{"formula": "lithium cadmium oxide Li₂CdO₂", "sg": "P4̄m2", "xc": "r2SCAN+D4", "magnetic moment [μB per atom]": 0.00}